compound, symmetry, case, theory, remark, minimum anti-site pair energy [eV]
Zr2N2Po, "P21/m, no. 11", elements: metals, DFT (r2SCAN), another defect is cheaper, 10.90
Cu2La3Sb4, "I-42d, no. 122", elements: metals, DFT (r2SCAN), -, 2.18
HgCu2GeSeS3, "Cm, no. 8", -, DFT (r2SCAN), -, 0.31
Mn5Ge3, P63/mcm, -, DFT (r2SCAN), -, 1.94
Sn4Cr3Sb3O20, "Cmm2, no. 35", elements: metals, DFT (r2SCAN), -, 0.07
TiTcSi, P-62m, elements: metals, DFT (LDA), -, 1.93
Zr4Ni5Sn4, P-43m, elements: metals, DFT (r2SCAN), another defect is cheaper, 3.40
OsAs2Se, P21/c, elements: metals, DFT-PBEsol, -, 5.24